Computed values

[DFT-HSE06] AlScSe3 (space group No. 160): formation energy = -1.45 eV/atom
[DFT-r2SCAN] Co2SbV (space group No. 225): largest atomic magnetic moment = 1.51 μB, μ_0M = 0.87 T, absolute value of the spin polarization at E_F = 100 %, energy of the lowest non-ferromagnetic order relative to the ferromagnetic state = 95 meV per magnetic atom
[r²SCAN+rVV10] Sb2SeSr4 (space group No. 9): incompressibility = 36 GPa
[r²SCAN's bands fitted to HSE06's (with spin-orbit coupling)] wurtzite GaP (space group No. 186), temperature: 900, bands: hse06, carriers: electrons, doping: 19: bandgap of the input band structure (HSE06 with SOC) = 2.14 eV
[r²SCAN+rVV10] FNO2 (space group No. 43): total magnetic moment per atom = 0.00 μB/atom
[DFT-r2SCAN] Ra3Sc2IrO9 (space group P-3m1) (remark: the magnetic order is undecided): largest atomic magnetic moment = 1.08 μB, μ_0M = 0.00 T
[Meep, on r²SCAN] MnRuSn (space group Cmcm): image contrast of the mask's dense lines = 94.5 %, mask-induced best-focus difference between two pitches = 6.6 nm
[r²SCAN+rVV10] Dy6H8S5 (space group No. 166) (remark: 4f moments left out): total magnetic moment per atom = 0.00 μB/atom